Formula	Space group	Theory	Effective mass of electrons [m₀]
CsKZn₂As₂	P-3m1	PBEsol+D3	0.06